Relaxed structures from a DFT study of these cases:
- interstitial Cl in Mo3Si (Pm-3n)
- a neutral Mo vacancy in Mo3Si (Pm-3n)
- Cl trapped at a vacancy of Mo in Mo3Si (Pm-3n)
- a neutral Si vacancy in Mo3Si (Pm-3n)
- Cl trapped at a vacancy of Si in Mo3Si (Pm-3n)
- Cl migration by the interstitial mechanism in Mo3Si (Pm-3n)

They can include metastable forms, forms that only their symmetry keeps from distorting, and reference structures, such as a clean host or a free molecule. Many lattices were held, and may come from another functional. Learned potentials proposed many of the starting structures, and made any amorphous part.

A supercell (1 Cl, 96 Mo and 32 Si atoms), relaxed in r2SCAN:
129
Lattice="9.778 0 9.778 0 9.778 9.778 0 -9.778 9.778" pbc="T T T"
Mo 1.19 -0.123 2.426
Mo 2.443 -1.246 4.896
Si 0.002 4.896 4.901
Mo 2.466 1.191 5.006
Mo 1.182 -4.857 7.24
Si 2.447 -2.449 7.333
Mo 1.226 -0.012 7.349
Mo 3.674 -0.009 7.344
Mo 6.109 -0.005 7.332
Mo 1.217 4.896 7.349
Si 2.454 2.459 7.357
Mo 0.003 -2.448 8.543
Mo 4.892 -2.436 8.562
Mo 0.026 2.442 8.555
Mo 4.886 2.447 8.557
Mo 2.274 -6.092 9.467
Mo 2.451 -3.661 9.771
Mo 2.457 -1.225 9.784
Mo 7.335 -1.223 9.772
Si 0.036 -0.02 9.779
Si 4.889 0.008 9.781
Si 9.764 0 9.772
Mo 2.45 1.223 9.773
Mo 7.318 1.217 9.772
Mo 2.451 3.668 9.778
Si 0.007 4.883 9.778
Si 4.884 4.884 9.78
Mo 2.446 6.108 9.779
Mo 0.001 -2.449 10.992
Mo 4.902 -2.409 11.018
Mo 0.013 2.437 10.991
Mo 4.887 2.451 10.997
Cl 3.26 -6.534 11.43
Mo 6.117 -4.887 12.217
Mo 1.195 -4.832 12.238
Si 2.412 -2.371 12.234
Si 7.33 -2.446 12.217
Mo 1.23 0.014 12.226
Mo 3.675 0.012 12.226
Mo 6.111 0.028 12.226
Mo 8.532 -0.009 12.222
Si 2.454 2.455 12.213
Si 7.306 2.454 12.203
Mo 1.222 4.894 12.216
Mo 3.669 4.888 12.215
Mo 6.107 4.889 12.219
Si 2.461 7.309 12.213
Mo 3.692 -4.565 12.393
Si 2.067 -7.697 12.588
Mo 9.764 -2.462 13.442
Mo 0 -2.446 13.448
Mo 0.014 2.44 13.438
Mo 4.892 2.453 13.445
Mo 4.949 -7.347 13.468
Mo 4.926 -2.346 13.483
Mo 9.647 2.464 13.478
Mo 4.895 7.318 13.45
Mo 2.442 6.111 14.642
Mo 2.425 -6.085 14.71
Mo 7.327 -6.104 14.665
Si 4.897 -4.875 14.705
Mo 7.331 -3.657 14.663
Mo 2.446 -3.629 14.717
Mo 2.445 -1.204 14.681
Mo 7.341 -1.21 14.672
Si 4.883 0.035 14.684
Si 9.776 -0.002 14.669
Mo 2.439 1.228 14.653
Mo 7.315 1.224 14.678
Mo 2.44 3.673 14.652
Mo 7.321 3.672 14.674
Si 4.884 4.888 14.66
Mo 7.334 6.107 14.671
Si 4.895 9.765 14.664
Mo 4.892 -7.331 15.89
Mo 4.898 -2.429 15.903
Mo 9.77 -2.437 15.878
Mo 9.77 2.444 15.913
Mo 4.884 2.455 15.89
Mo 4.894 7.334 15.889
Si 2.432 2.417 17.035
Si 7.314 -7.337 17.099
Mo 3.665 -4.878 17.119
Mo 6.104 -4.884 17.114
Mo 8.541 -4.881 17.093
Si 2.442 -2.432 17.131
Si 7.335 -2.443 17.109
Mo 1.216 0.004 17.112
Mo 3.675 0 17.115
Mo 6.122 0.003 17.111
Mo 8.571 -0.008 17.1
Si 7.333 2.446 17.114
Mo 3.647 4.902 17.079
Mo 6.103 4.892 17.103
Mo 8.556 4.892 17.111
Si 7.33 7.331 17.113
Mo 9.727 -7.333 18.3
Mo 4.894 -2.449 18.341
Mo 4.89 2.448 18.325
Mo 9.771 7.335 18.335
Mo 7.323 -6.114 19.541
Si 9.741 -4.879 19.54
Mo 7.33 -3.676 19.548
Mo 7.352 -1.237 19.544
Si 4.905 -0.043 19.542
Mo 2.427 1.196 19.49
Mo 7.431 1.18 19.52
Mo 7.37 3.646 19.542
Si 4.937 4.936 19.509
Mo 2.447 -1.226 19.554
Mo 7.341 6.103 19.552
Mo 5.215 2.263 20.748
Mo 9.732 -7.352 20.752
Mo 4.903 -2.455 20.781
Mo 9.769 7.321 20.771
Mo 8.553 -4.888 21.997
Si 7.345 -2.465 22.002
Mo 6.15 -0.051 21.999
Mo 3.695 -0.044 22.017
Mo 8.575 -0.018 22
Si 7.411 2.432 22.032
Mo 8.555 4.88 21.988
Si 9.776 -0.003 24.447
Mo 7.331 1.215 24.441
Si 9.761 4.884 24.411
Mo 7.338 -1.227 24.451
Mo 9.774 -2.44 25.67
Mo 9.759 2.443 25.65
Mo 8.551 -0.004 26.886

A supercell (1 Cl, 96 Mo and 32 Si atoms), relaxed in r2SCAN:
129
Lattice="9.778 0 9.778 0 9.778 9.778 0 -9.778 9.778" pbc="T T T"
Mo 1.204 -0.053 2.461
Mo 0.003 -2.438 3.663
Mo 2.449 -1.232 4.892
Mo 2.44 1.191 4.987
Mo -0.001 -2.443 6.107
Mo 1.238 -4.876 7.321
Si 2.445 -2.44 7.328
Mo 1.218 -0.006 7.343
Mo 3.669 -0.007 7.349
Mo 6.108 -0.002 7.33
Mo 1.217 4.895 7.344
Si 2.432 2.444 7.373
Mo 4.892 -2.443 8.545
Mo 0.013 -7.335 8.559
Mo 0.001 -2.444 8.553
Mo -0.001 2.445 8.564
Mo 4.849 2.445 8.559
Mo 0.001 7.333 8.553
Mo 2.593 -6.011 9.568
Mo 2.447 -3.636 9.759
Mo 2.434 -1.21 9.784
Mo 7.323 -1.23 9.773
Si 4.857 -0.011 9.783
Mo 2.43 1.219 9.78
Mo 7.233 1.205 9.761
Mo 2.43 3.67 9.78
Si 4.857 4.901 9.783
Mo 2.434 6.097 9.784
Mo 4.885 -2.449 10.99
Mo 0.004 2.445 11.009
Mo 4.84 2.446 10.994
Cl 1.631 -7.354 11.092
Mo 3.675 -4.87 12.223
Mo 6.126 -4.888 12.231
Mo 1.202 -4.836 12.242
Si 2.447 -2.45 12.218
Si 7.327 -2.451 12.222
Mo 1.217 -0.009 12.222
Mo 3.648 -0.005 12.226
Mo 6.089 -0.02 12.222
Mo 8.524 -0.021 12.229
Si 2.421 2.444 12.226
Mo 1.216 4.898 12.222
Mo 3.647 4.894 12.226
Mo 6.088 4.91 12.223
Si 2.447 7.34 12.219
Si 7.15 2.445 12.309
Si 2.847 -7.322 12.718
Mo 4.892 -2.451 13.44
Mo 0.003 -2.45 13.441
Mo 4.844 2.445 13.447
Mo 4.891 7.341 13.44
Mo 5.079 -7.334 13.498
Mo 0 2.445 13.454
Mo 9.692 2.446 13.487
Mo 2.444 -1.226 14.647
Si 4.893 -0.006 14.644
Si 4.892 4.895 14.646
Mo 2.444 6.116 14.649
Mo 7.371 -6.108 14.69
Si 4.903 -4.891 14.675
Mo 2.45 -3.655 14.671
Mo 7.34 -3.673 14.671
Mo 7.331 -1.229 14.671
Si 0.012 -0.004 14.668
Si 9.772 -0.003 14.673
Mo 2.442 1.217 14.667
Mo 7.329 1.21 14.679
Mo 2.442 3.673 14.667
Mo 7.328 3.679 14.68
Si 0.013 4.893 14.668
Si 9.771 4.894 14.675
Mo 7.33 6.119 14.671
Mo 2.438 -6.077 14.771
Mo 4.909 -7.333 15.928
Mo 4.896 -2.456 15.88
Mo 0.014 2.445 15.905
Mo 4.9 2.445 15.881
Mo 9.77 2.445 15.903
Mo 4.894 7.344 15.881
Mo 3.703 -0.027 17.041
Mo 3.701 4.914 17.047
Si 7.348 -7.333 17.138
Mo 3.669 -4.882 17.127
Mo 6.107 -4.886 17.108
Mo 8.56 -4.884 17.113
Si 2.445 -2.449 17.105
Si 7.338 -2.449 17.11
Mo 1.239 -0.014 17.096
Mo 6.125 -0.014 17.1
Mo 8.564 -0.005 17.112
Si 2.47 2.445 17.06
Si 7.352 2.445 17.11
Mo 6.124 4.903 17.102
Mo 8.563 4.895 17.113
Si 7.337 7.339 17.11
Mo 4.892 -2.447 18.322
Mo 4.952 2.444 18.303
Mo 2.601 1.116 19.334
Mo 7.231 -6.09 19.537
Si 9.75 -4.87 19.54
Mo 2.448 -1.256 19.535
Si 4.933 -0.01 19.547
Mo 7.349 1.219 19.55
Si 4.929 4.897 19.548
Si 9.749 9.758 19.538
Mo 7.323 -3.658 19.55
Mo 7.34 -1.22 19.55
Si 9.776 0 19.562
Mo 7.349 3.67 19.55
Si 9.776 4.889 19.563
Mo 7.339 6.11 19.551
Mo 9.24 -7.327 20.809
Mo 4.885 -2.441 20.767
Mo 9.767 -2.445 20.775
Mo 4.949 2.445 20.77
Mo 9.768 7.335 20.775
Mo 8.521 -4.866 22.007
Si 7.327 -2.436 22.001
Mo 3.677 -0.019 22.001
Mo 6.127 -0.001 22.009
Mo 8.56 -0.005 22.005
Si 7.38 2.445 21.981
Mo 8.56 4.895 22.006
Mo 7.34 -1.216 24.449
Si 4.903 0.002 24.454
Mo 7.371 1.22 24.468
Mo 9.777 -2.445 25.663
Mo 8.56 -0.005 26.892

A supercell (1 Cl, 96 Mo and 32 Si atoms), relaxed in r2SCAN:
129
Lattice="9.778 0 9.778 0 9.778 9.778 0 -9.778 9.778" pbc="T T T"
Mo 1.207 -0.056 2.456
Mo 0.01 2.451 3.672
Mo 2.441 -1.23 4.885
Si 0.001 0.005 4.893
Si 4.885 -0.005 4.896
Mo 2.445 1.211 4.946
Si 0 4.896 4.933
Mo 0 2.439 6.123
Mo 1.183 -4.875 7.178
Si 2.437 -2.445 7.289
Mo 1.216 -0.005 7.34
Mo 3.662 -0.018 7.349
Mo 6.103 -0.011 7.339
Si 2.444 2.438 7.378
Mo 1.21 4.888 7.381
Mo 4.883 -2.454 8.55
Mo 4.89 2.431 8.572
Mo -0.001 7.343 8.563
Mo 2.191 -6.269 9.202
Mo 2.351 -3.656 9.591
Mo 2.444 -1.232 9.775
Mo 7.331 -1.222 9.779
Si 4.885 -0.02 9.787
Si 9.765 -0.007 9.778
Mo 2.447 1.213 9.786
Mo 7.319 1.215 9.784
Mo 2.447 3.653 9.791
Si 0.02 4.882 9.782
Si 4.893 4.886 9.799
Mo 2.444 6.108 9.795
Mo 0.007 -7.346 10.99
Cl 2.907 -5.365 10.997
Mo 4.902 -2.453 11.011
Mo 4.895 2.438 11
Mo 0.002 7.332 11
Mo 6.147 -4.858 12.229
Si 2.44 -2.393 12.245
Si 7.34 -2.432 12.223
Mo 1.214 -0.009 12.22
Mo 3.677 -0.006 12.223
Mo 6.118 0.014 12.218
Mo 8.555 0.002 12.221
Si 2.447 2.439 12.201
Si 7.353 2.448 12.214
Mo 1.225 4.889 12.205
Mo 3.68 4.886 12.209
Mo 6.119 4.886 12.215
Si 2.451 7.313 12.219
Si 2.398 -7.551 12.372
Mo 1.21 -4.796 12.41
Mo 3.823 -4.647 12.786
Mo 9.769 -2.444 13.437
Mo 4.901 2.442 13.428
Mo 4.9 7.334 13.442
Mo 4.876 -7.327 13.465
Mo 4.922 -2.383 13.5
Mo 2.439 1.214 14.607
Mo 2.442 3.67 14.605
Si 4.895 4.889 14.623
Mo 2.445 6.123 14.62
Mo 7.335 -6.114 14.658
Mo 7.348 -3.652 14.673
Mo 2.442 -1.214 14.688
Mo 7.344 -1.207 14.673
Si 4.894 0.023 14.677
Mo 7.344 1.23 14.662
Mo 7.351 3.671 14.651
Mo 7.338 6.117 14.661
Mo 2.436 -6.117 14.777
Mo 2.433 -3.63 14.821
Si 4.979 -4.917 14.887
Mo 4.881 -7.359 15.912
Mo 4.904 -2.413 15.93
Mo 9.766 -2.431 15.874
Mo 4.914 2.452 15.866
Mo 4.894 7.334 15.877
Si 2.474 2.35 16.884
Mo 3.672 4.898 17.001
Si 7.308 -7.339 17.101
Mo 8.546 -4.887 17.09
Si 7.335 -2.436 17.118
Mo 1.207 -0.015 17.106
Mo 3.669 -0.003 17.121
Mo 6.115 0.01 17.117
Mo 8.554 0.005 17.117
Si 7.338 2.448 17.105
Mo 6.122 4.888 17.056
Mo 8.563 4.892 17.115
Si 7.329 7.332 17.107
Mo 3.663 -4.887 17.172
Mo 6.118 -4.884 17.17
Si 2.447 -2.432 17.17
Mo 9.71 -7.368 18.279
Mo 9.769 -2.442 18.313
Mo 9.776 2.433 18.336
Mo 4.881 2.458 18.315
Mo 4.9 -2.435 18.361
Si 5.105 4.937 19.41
Si 9.724 -4.885 19.531
Mo 2.412 1.185 19.55
Mo 7.379 3.655 19.537
Mo 7.389 6.126 19.544
Mo 7.337 -6.122 19.555
Mo 7.341 -3.659 19.558
Mo 2.448 -1.232 19.578
Mo 7.328 -1.217 19.559
Si 4.881 0.021 19.564
Si 9.777 -0.009 19.558
Mo 7.318 1.225 19.561
Mo 4.897 -2.442 20.786
Mo 9.774 -2.442 20.778
Mo 9.775 2.436 20.771
Mo 4.861 2.474 20.779
Mo 8.564 -4.89 22.004
Si 7.342 -2.444 21.998
Mo 3.678 -0.046 22.02
Mo 6.108 0.015 21.997
Mo 8.55 0.005 21.997
Si 7.313 2.452 21.993
Mo 8.565 4.885 21.98
Mo 9.774 -2.436 23.243
Mo 9.768 2.433 23.195
Mo 7.328 -1.221 24.439
Si 9.769 -0.003 24.439
Mo 7.324 1.218 24.44
Si 9.766 4.886 24.385
Mo 9.746 2.429 25.625
Mo 9.765 -2.434 25.682
Mo 8.54 -0.011 26.884

A supercell (1 Cl, 96 Mo and 32 Si atoms), relaxed in r2SCAN:
129
Lattice="9.778 0 9.778 0 9.778 9.778 0 -9.778 9.778" pbc="T T T"
Mo 1.173 -0.144 2.53
Mo 2.428 -1.265 4.97
Si 4.921 -0.014 4.957
Mo 2.455 1.161 4.989
Mo 1.2 -4.873 7.306
Mo 3.662 -0.005 7.349
Mo 6.1 -0.005 7.348
Mo 1.227 4.918 7.348
Si 2.442 -2.45 7.363
Mo 1.21 -0.003 7.354
Si 2.454 2.456 7.355
Mo 4.893 -2.444 8.565
Mo 0.026 2.454 8.556
Mo 4.892 2.454 8.556
Mo 0 7.348 8.557
Mo 2.422 -6.146 9.636
Si 4.891 -4.855 9.747
Mo 2.438 -3.679 9.755
Mo 2.442 -1.225 9.784
Mo 7.326 -1.215 9.774
Si 0.011 0.01 9.776
Si 4.882 0.005 9.78
Si 9.74 -0.03 9.786
Mo 2.451 1.233 9.775
Mo 7.331 1.233 9.778
Mo 2.454 3.698 9.774
Si 0.036 4.915 9.778
Si 4.885 4.898 9.782
Mo 2.457 6.175 9.778
Mo 4.888 -2.448 11.005
Mo 4.893 2.442 10.994
Mo 0.014 2.455 10.984
Mo 1.185 -4.762 12.202
Mo 3.715 -4.838 12.213
Mo 6.144 -4.838 12.228
Si 2.454 -2.453 12.211
Si 7.335 -2.431 12.227
Mo 1.226 -0.008 12.209
Mo 3.667 -0.007 12.21
Mo 6.102 -0.002 12.218
Mo 8.534 -0.007 12.231
Si 2.453 2.446 12.194
Si 7.338 2.441 12.203
Mo 1.225 4.888 12.218
Mo 3.681 4.88 12.22
Mo 6.115 4.859 12.22
Si 2.42 7.247 12.223
Cl 2.031 -6.877 12.673
Mo 4.946 -7.367 13.437
Mo 0.019 2.444 13.424
Mo 4.893 2.439 13.433
Mo 9.763 -2.46 13.466
Mo 4.887 -2.436 13.457
Mo 9.649 2.417 13.483
Mo 4.917 7.256 13.478
Mo 2.441 -1.226 14.63
Mo 2.445 1.209 14.616
Mo 2.444 3.671 14.618
Mo 7.332 -6.102 14.67
Si 4.9 -4.892 14.666
Mo 2.449 -3.651 14.707
Mo 7.328 -3.663 14.676
Mo 7.327 -1.223 14.676
Si 4.882 -0.001 14.658
Si 9.763 -0.014 14.7
Mo 7.316 1.212 14.674
Mo 7.328 3.66 14.674
Si 4.893 4.86 14.67
Si 9.764 4.907 14.689
Mo 2.439 6.093 14.673
Mo 7.338 6.102 14.673
Mo 2.473 -6.095 14.8
Mo 4.896 -7.328 15.89
Mo 9.764 -2.451 15.899
Mo 4.889 -2.44 15.896
Mo 4.894 2.44 15.877
Mo 9.762 2.446 15.913
Mo 4.896 7.313 15.905
Si 2.456 2.537 16.926
Mo 1.174 -0.04 17.013
Si 7.309 -7.331 17.1
Mo 3.677 -4.857 17.133
Mo 6.107 -4.874 17.113
Mo 8.541 -4.884 17.101
Si 2.444 -2.414 17.146
Si 7.322 -2.434 17.119
Mo 3.662 -0.004 17.063
Mo 6.104 0.012 17.121
Mo 8.55 -0.004 17.121
Si 7.325 2.444 17.117
Mo 3.671 4.9 17.095
Mo 6.122 4.883 17.113
Mo 8.565 4.894 17.114
Si 7.337 7.33 17.113
Mo 9.724 -7.327 18.277
Mo 4.879 -2.413 18.343
Mo 9.769 -2.448 18.336
Mo 4.86 2.439 18.326
Si 2.107 1.242 18.839
Mo 7.322 -6.098 19.548
Si 9.777 -4.901 19.536
Mo 7.367 1.241 19.545
Mo 7.413 3.701 19.529
Mo 7.332 -3.655 19.553
Mo 7.331 -1.213 19.561
Mo 2.457 -1.059 19.624
Si 4.904 0.004 19.578
Mo 7.343 6.126 19.553
Mo 9.777 -7.37 20.739
Mo 5.201 2.602 20.738
Mo 4.915 -2.471 20.796
Mo 9.769 -2.432 20.764
Mo 9.776 7.336 20.788
Mo 3.006 1.575 20.965
Mo 8.54 -4.875 21.991
Si 7.335 -2.447 22.006
Mo 6.134 -0.009 22.016
Mo 8.562 0.005 21.985
Si 7.411 2.448 22.04
Mo 8.57 4.897 21.999
Mo 3.711 -0.317 22.214
Mo 9.771 -2.435 23.218
Mo 7.335 -1.232 24.449
Si 9.762 0.002 24.406
Mo 7.333 1.223 24.443
Si 9.772 4.885 24.433
Mo 9.752 2.447 25.625
Mo 9.773 -2.446 25.662
Mo 8.527 0.001 26.872

A supercell (1 Cl, 95 Mo and 32 Si atoms), relaxed in r2SCAN:
128
Lattice="9.778 0 9.778 0 9.778 9.778 0 -9.778 9.778" pbc="T T T"
Cl 1.31 -0.004 1.741
Si 0.055 0 4.834
Mo 2.462 -1.228 4.914
Si 4.87 0 4.874
Mo 2.462 1.229 4.915
Mo 0.007 -2.443 6.117
Mo 0.008 2.444 6.117
Mo 1.222 -4.896 7.34
Si 2.439 -2.447 7.34
Mo 1.224 0 7.335
Mo 6.093 0 7.32
Si 2.44 2.447 7.34
Mo 1.222 4.896 7.34
Mo 3.655 0 7.353
Mo 4.885 -2.446 8.556
Mo 4.884 2.447 8.556
Mo 2.432 -6.101 9.788
Si 4.886 -4.888 9.782
Mo 2.446 -3.662 9.785
Mo 2.446 -1.219 9.78
Mo 7.307 -1.232 9.762
Si 4.889 0 9.792
Mo 2.447 1.22 9.78
Mo 7.308 1.233 9.762
Mo 2.446 3.663 9.785
Si 4.885 4.889 9.782
Mo 2.432 6.102 9.788
Mo 4.9 -2.439 11.003
Mo 4.9 2.44 11.003
Mo 3.67 -4.869 12.229
Mo 6.113 -4.88 12.223
Mo 1.217 -4.85 12.23
Si 2.451 -2.423 12.222
Si 7.351 -2.424 12.223
Mo 1.23 0 12.221
Mo 3.697 0 12.222
Mo 6.204 0 12.219
Mo 8.714 0.001 12.229
Si 2.451 2.424 12.222
Si 7.351 2.424 12.223
Mo 1.217 4.85 12.23
Mo 3.67 4.87 12.229
Mo 6.113 4.88 12.223
Si 2.461 -7.256 12.283
Si 2.462 7.255 12.283
Mo 9.776 -2.497 13.448
Mo 4.906 -2.436 13.443
Mo 4.906 2.437 13.443
Mo 9.776 2.497 13.448
Mo 4.886 -7.32 13.454
Mo 4.886 7.321 13.454
Si 0 0 14.632
Mo 2.446 -6.093 14.688
Mo 7.332 -6.111 14.665
Si 0.002 -4.877 14.673
Si 4.891 -4.881 14.672
Mo 2.45 -3.655 14.667
Mo 7.334 -3.671 14.666
Mo 2.455 -1.218 14.665
Mo 7.367 -1.224 14.664
Si 4.922 0 14.653
Mo 2.455 1.218 14.665
Mo 7.367 1.225 14.664
Mo 2.45 3.655 14.668
Mo 7.335 3.672 14.666
Si 0.002 4.877 14.673
Si 4.892 4.882 14.672
Mo 2.446 6.093 14.688
Mo 7.332 6.111 14.666
Mo 4.886 -7.33 15.896
Mo 4.896 -2.438 15.889
Mo 4.896 2.439 15.889
Mo 4.887 7.33 15.896
Si 7.329 -7.33 17.103
Mo 3.665 -4.884 17.117
Mo 6.111 -4.886 17.114
Mo 8.552 -4.886 17.11
Si 2.445 -2.444 17.11
Si 7.334 -2.442 17.105
Mo 1.224 0.001 17.067
Mo 3.669 0 17.108
Mo 6.116 0 17.116
Mo 8.559 0 17.098
Si 2.445 2.445 17.111
Si 7.336 2.443 17.107
Mo 3.665 4.884 17.117
Mo 6.11 4.887 17.114
Mo 8.553 4.887 17.11
Si 7.329 7.33 17.103
Mo 9.774 -7.33 18.333
Mo 4.888 -2.443 18.332
Mo 9.775 -2.439 18.336
Mo 4.888 2.443 18.332
Mo 9.776 2.439 18.337
Mo 9.774 7.33 18.333
Mo 2.469 -1.245 19.52
Mo 2.468 1.246 19.521
Mo 7.333 -6.101 19.554
Si 9.775 -4.874 19.556
Mo 7.332 -3.665 19.557
Mo 7.322 -1.219 19.551
Si 4.876 0 19.579
Si 9.775 0 19.56
Mo 7.323 1.219 19.552
Mo 7.332 3.666 19.558
Si 9.775 4.874 19.556
Mo 7.333 6.101 19.554
Mo 9.741 -7.262 20.79
Mo 4.884 -2.456 20.783
Mo 9.773 -2.435 20.779
Mo 9.773 2.436 20.779
Mo 4.884 2.457 20.783
Mo 9.741 7.263 20.79
Mo 8.552 -4.86 22.002
Si 7.32 -2.432 21.994
Mo 3.563 0.001 22.043
Mo 6.057 0 21.999
Mo 8.534 0 21.995
Si 7.32 2.432 21.994
Mo 8.552 4.86 22.002
Mo 9.774 -2.433 23.221
Mo 9.774 2.434 23.221
Mo 7.314 -1.223 24.425
Mo 7.314 1.223 24.425
Mo 9.772 -2.437 25.663
Mo 9.773 2.438 25.663
Mo 8.52 0 26.8
Si 9.585 0 29.078

A supercell (1 Cl, 96 Mo and 31 Si atoms), relaxed in r2SCAN:
128
Lattice="9.778 0 9.778 0 9.778 9.778 0 -9.778 9.778" pbc="T T T"
Mo 1.213 0.011 2.5
Mo 2.445 -1.223 4.894
Si 4.886 0.003 4.889
Mo 2.442 1.223 4.89
Mo 1.222 -4.882 7.331
Si 2.441 -2.441 7.336
Mo 1.221 0.003 7.335
Mo 3.661 0.001 7.341
Mo 6.103 0.001 7.328
Si 2.442 2.441 7.333
Mo 1.223 4.878 7.328
Mo 4.883 -2.446 8.556
Mo 4.882 2.451 8.555
Mo 2.445 -6.105 9.779
Si 4.886 -4.886 9.781
Mo 2.436 -3.662 9.779
Mo 2.442 -1.223 9.781
Mo 7.278 -1.216 9.788
Si 4.882 0.006 9.781
Mo 2.439 1.223 9.781
Mo 7.299 1.225 9.789
Mo 2.436 3.659 9.778
Si 4.889 4.89 9.78
Mo 2.462 6.097 9.78
Mo 4.886 -2.443 11.001
Mo 4.883 2.45 11.002
Si 2.44 -7.328 12.225
Mo 1.222 -4.881 12.229
Mo 3.663 -4.886 12.224
Mo 6.109 -4.886 12.225
Si 2.442 -2.443 12.22
Si 7.33 -2.442 12.228
Mo 1.22 0.004 12.225
Mo 3.665 0.002 12.219
Mo 6.111 0.002 12.235
Si 2.442 2.447 12.223
Si 7.327 2.451 12.229
Mo 1.222 4.887 12.226
Mo 3.665 4.89 12.227
Mo 6.11 4.892 12.226
Si 2.447 7.332 12.229
Mo 8.552 0.013 12.257
Mo 4.885 -7.33 13.445
Mo 4.887 -2.446 13.443
Mo 9.775 -2.448 13.45
Mo 4.886 2.448 13.445
Mo 9.774 2.456 13.443
Mo 4.884 7.333 13.447
Mo 2.443 -6.113 14.669
Mo 7.329 -6.112 14.668
Si 4.888 -4.889 14.668
Si 9.774 -4.887 14.668
Mo 2.444 -3.667 14.664
Mo 7.331 -3.663 14.67
Mo 2.449 -1.224 14.658
Mo 7.325 -1.224 14.674
Si 4.886 0.002 14.667
Si 9.77 0.003 14.674
Mo 2.445 1.227 14.661
Mo 7.326 1.224 14.672
Mo 2.442 3.669 14.669
Mo 7.329 3.666 14.671
Si 4.886 4.891 14.669
Si 9.774 4.888 14.668
Mo 2.442 6.114 14.671
Mo 7.327 6.114 14.668
Mo 4.885 -7.332 15.891
Mo 4.889 -2.447 15.888
Mo 9.775 -2.438 15.893
Mo 9.774 2.442 15.889
Mo 4.886 2.45 15.891
Mo 4.885 7.334 15.892
Mo 1.236 0.003 17.047
Si 7.326 -7.33 17.112
Mo 3.667 -4.892 17.11
Mo 6.111 -4.887 17.111
Mo 8.554 -4.886 17.111
Si 2.457 -2.458 17.096
Si 7.335 -2.443 17.113
Mo 3.676 0 17.093
Mo 6.115 0 17.119
Mo 8.553 0.003 17.116
Si 7.329 2.443 17.113
Si 2.443 2.45 17.107
Mo 3.662 4.893 17.113
Mo 6.107 4.891 17.112
Mo 8.55 4.883 17.11
Si 7.326 7.33 17.11
Mo 9.764 -7.274 18.338
Mo 4.899 -2.45 18.332
Mo 9.774 -2.441 18.333
Mo 4.888 2.448 18.333
Mo 9.773 2.445 18.333
Mo 9.776 7.261 18.311
Cl 0.266 -0.249 19.323
Mo 7.323 -6.113 19.559
Si 9.774 -4.878 19.562
Mo 7.335 -3.667 19.558
Mo 2.519 -1.251 19.558
Mo 7.33 -1.222 19.56
Si 4.881 0.001 19.558
Si 9.776 0 19.556
Mo 2.481 1.249 19.559
Mo 7.328 1.224 19.56
Mo 7.331 3.669 19.557
Si 9.775 4.893 19.558
Mo 7.322 6.114 19.558
Mo 9.764 -7.293 20.783
Mo 4.897 -2.447 20.784
Mo 9.774 -2.438 20.78
Mo 4.887 2.445 20.78
Mo 9.773 2.446 20.779
Mo 9.775 7.293 20.803
Mo 8.553 -4.883 22.006
Si 7.333 -2.442 22.004
Mo 3.664 0.001 22.014
Mo 6.108 0.001 22.001
Mo 8.555 0.005 22.004
Si 7.33 2.446 22.003
Mo 8.553 4.889 22.001
Mo 9.776 -2.437 23.216
Mo 9.776 2.445 23.224
Mo 7.328 -1.224 24.443
Mo 7.332 1.225 24.445
Si 9.777 0.001 24.452
Mo 9.775 -2.463 25.656
Mo 9.775 2.458 25.67
Mo 8.53 0.005 26.85
